Computed values

ScAl (Pm-3m), argon in an interstitial position, argon pressure of 1 bar, provided no compound is formed | r2SCAN+rVV10 on rescaled r2SCAN geometries (remark: not checked against measurements) | log10 of the solubility in Ar atoms per host atom (100 °C): -106.1 | log10 of the solubility in Ar atoms per host atom (400 °C): -61.8 | log10 of the solubility in Ar atoms per host atom (800 °C): -41.2